Calculated properties

crystal; symmetry; measured; functional; result
Si2SeS3; Cm; -; r²SCAN and r²SCAN+rVV10; "refractive index for light polarized at θ = 57° from z and φ = 180° from x 1.862; refractive index for light polarized at θ = 33° from z and φ = 0° from x 1.946; n (E ∥ b) 2.253"
Hf2Se3S3; Pm; -; r²SCAN; "refractive index for light polarized at θ = 3° from z and φ = 180° from x 2.338; refractive index for light polarized at θ = 87° from z and φ = 0° from x 2.928; n (E ∥ b) 3.005"
orthorhombic As2SO6; P2_12_12, #18; -; r²SCAN and r²SCAN+rVV10; "index of refraction for a-polarized light 1.826; n (E ∥ b) 1.893; index of refraction for c-polarized light 1.706"
tetragonal SnAlCuSe4; I-4, #82; -; r²SCAN and r²SCAN+rVV10; "refractive index for light polarized perpendicular to the c axis 2.842; index of refraction for c-polarized light 2.928"
MoN2; P-6m2; -; r²SCAN; "refractive index for light polarized perpendicular to the c axis 3.979; index of refraction for c-polarized light 3.602"
orthorhombic Al4GaSb5; Imm2, #44; -; r²SCAN; "index of refraction for a-polarized light 3.315; n (E ∥ b) 3.298; index of refraction for c-polarized light 3.303"
tetragonal PdSi3P4; I-42m, #121; -; r²SCAN; "refractive index for light polarized perpendicular to the c axis 3.994; index of refraction for c-polarized light 4.184"
orthorhombic BiO4I; Pca2_1, #29; -; r²SCAN; "index of refraction for a-polarized light 2.352; n (E ∥ b) 2.228; index of refraction for c-polarized light 2.350"
InB5O8(OH)2; C2; -; r²SCAN; "refractive index for light polarized at θ = 75° from z and φ = 0° from x 1.703; refractive index for light polarized at θ = 15° from z and φ = 180° from x 1.713; n (E ∥ b) 1.756"
tetragonal BaSeS2; P-42_1m, #113; -; r²SCAN; "refractive index for light polarized perpendicular to the c axis 2.531; index of refraction for c-polarized light 2.466"
monoclinic ZnSrB2O5; C2, #5; -; r²SCAN; "refractive index for light polarized at θ = 13° from z and φ = 0° from x 1.623; refractive index for light polarized at θ = 77° from z and φ = 180° from x 1.725; n (E ∥ b) 1.739"
monoclinic CdMgTeSe; Cc, #9; -; r²SCAN and r²SCAN+rVV10; "refractive index for light polarized at θ = 70° from z and φ = 180° from x 2.373; n (E ∥ b) 2.376; refractive index for light polarized at θ = 20° from z and φ = 0° from x 2.382"
chalcopyrite InLiSe2; I-42d, #122; InLiSe2 (Pna21): refractive index = 2.2566 (single crystal, at 10000 nm, greatest principal value, as-grown crystal, n_Z); r²SCAN and r²SCAN+rVV10; "refractive index for light polarized perpendicular to the c axis 2.293; index of refraction for c-polarized light 2.362"
ZrSnSi2O7; C2; -; r²SCAN; "refractive index for light polarized at θ = 1° from z and φ = 0° from x 1.903; n (E ∥ b) 1.984; refractive index for light polarized at θ = 89° from z and φ = 180° from x 2.042"
La2O2(SeO3); Pc; -; r²SCAN; "refractive index for light polarized at θ = 72° from z and φ = 0° from x 1.895; n (E ∥ b) 1.910; index of refraction for c-polarized light 1.942"
wurtzite BeS; P6_3mc, #186; -; r²SCAN; "refractive index for light polarized perpendicular to the c axis 2.216; index of refraction for c-polarized light 2.239"
monoclinic BiAsN; Cm, #8; -; r²SCAN; "refractive index for light polarized at θ = 1° from z and φ = 0° from x 2.061; n (E ∥ b) 3.596; index of refraction for a-polarized light 3.604"
Ta2Ir2GaSb; I-42d; -; r²SCAN; "refractive index for light polarized perpendicular to the c axis 4.111; index of refraction for c-polarized light 4.102"
AgAlTeSe; I212121; -; r²SCAN; "index of refraction for a-polarized light 2.628; n (E ∥ b) 2.652; index of refraction for c-polarized light 2.593"
monoclinic Ga3AsTe2Se; Cm, #8; -; r²SCAN and r²SCAN+rVV10; "refractive index for light polarized at θ = 35° from z and φ = 0° from x 3.026; n (E ∥ b) 3.110; refractive index for light polarized at θ = 55° from z and φ = 180° from x 3.117"
orthorhombic In5P3S3; Pmm2, #25; -; r²SCAN; "index of refraction for a-polarized light 2.720; n (E ∥ b) 2.664; index of refraction for c-polarized light 2.678"
tetragonal Al2ZnTe4; P-42m, #111; -; r²SCAN and r²SCAN+rVV10; "refractive index for light polarized perpendicular to the c axis 2.721; index of refraction for c-polarized light 2.731"
tetragonal Zn3MgS4; I-42m, #121; -; r²SCAN; "refractive index for light polarized perpendicular to the c axis 2.226; index of refraction for c-polarized light 2.225"
tetragonal BiCa2Sr2SbO; I4mm, #107; -; r²SCAN and r²SCAN+rVV10; "refractive index for light polarized perpendicular to the c axis 2.844; index of refraction for c-polarized light 2.708"
Mg4Se3S; R3m; -; r²SCAN and r²SCAN+rVV10; "refractive index for light polarized perpendicular to the c axis 2.035; index of refraction for c-polarized light 2.031"
BaSrCaMgSi2O8; P3m1; -; r²SCAN; "refractive index for light polarized perpendicular to the c axis 1.763; index of refraction for c-polarized light 1.806"
trigonal AlGaTeS; P3m1, #156; -; r²SCAN; "refractive index for light polarized perpendicular to the c axis 2.750; index of refraction for c-polarized light 2.311"
tetragonal Zn2AgBO4; I-42m, #121; -; r²SCAN; "refractive index for light polarized perpendicular to the c axis 2.092; index of refraction for c-polarized light 2.041"
tetragonal CsPO2N2H4; P4_32_12, #96; -; r²SCAN; "refractive index for light polarized perpendicular to the c axis 1.605; index of refraction for c-polarized light 1.595"
orthorhombic GeF2; P2_12_12_1, #19; -; r²SCAN; "index of refraction for a-polarized light 1.702; n (E ∥ b) 1.778; index of refraction for c-polarized light 1.747"
hexagonal AlYCO; P6_3mc, #186; -; r²SCAN; "refractive index for light polarized perpendicular to the c axis 2.703; index of refraction for c-polarized light 2.359"
GeTaF7; P21; -; r²SCAN and r²SCAN+rVV10; "n (E ∥ b) 1.646; refractive index for light polarized at θ = 74° from z and φ = 180° from x 1.656; refractive index for light polarized at θ = 16° from z and φ = 0° from x 1.696"